We ran r2SCAN meta-GGA on 3C-SiC [F4̄3m] and found that its total-energy difference E − E_R3m is -0.11 meV per atom.